Computed values

formula, space group, functional, remark, energy of mixing from CoAlGe and CoAlSi in the P4/nmm structure [meV/atom]
Co4Al4SiGe3, I4mm, r2SCAN meta-GGA, "doubtful: the cells may be in different spin or electronic states, so their differences needn't come from the stated change", -2.318